orthorhombic ZnSiN2 (Pna21), +4.5% shear strain between [001] and [100] | MS-B86bl | calculated smallest direct gap: 3.797 eV
orthorhombic BrLaSe (Pnma, no. 62), at the lattice parameters of LaSeCl | MN12-SX | calculated smallest direct gap: 1.923 eV